DFT results

Q: What does DD-PBE0 on HSE06 geometries give for the Ga_As–Ga_As complex in zincblende gallium monoarsenide (space group F-43m) (charge 0, spin 1, about Cs symmetry, nucleus: As with 4 Ga at 2.45 to 2.47 Å, 3.91 Å from the atom with the most spin) (remark: the ground state is unsure; the isotropic part lacks core polarization)?
A: The isotropic hyperfine coupling to arsenic-75 is 32.1 MHz and the b(⁷⁵As) (anisotropic hf term, A∥ = a + 2b) is -10.5 MHz.

Q: What does HSE06 give for As on N's site next to interstitial F in wurtzite GaN (space group P63mc) (charge 0, spin 1/2, about Cs symmetry, nucleus: As with 1 F at 2.15 Å and 4 Ga at 2.30 to 2.40 Å, part of the defect and with the most spin) (remark: this charge is never the stable one; the isotropic part lacks core polarization; in a test radical the isotropic part was over 25% off the all-electron value)?
A: The isotropic hyperfine coupling to arsenic-75 is 51.1 MHz and the b(⁷⁵As) (anisotropic hf term, A∥ = a + 2b) is 172 MHz.